DFT results

Formula  Space group  System  Theory  Remark  Activation energy for Ir-vacancy-mediated diffusion at equilibrium under Ir-rich conditions, referenced to the most stable site [eV]  Equilibrium Ea for Ir-vacancy-assisted diffusion from the ground-state site, O-rich [eV]
tetragonal IrO2  #136  Al impurity, chemical-potential range limited by precipitation of the pure elements or by vacancies forming spontaneously, without other compounds as competing phases  optB86b-vdW on r2SCAN geometries  the same calculation in r2SCAN missed its lab check  7.60  4.76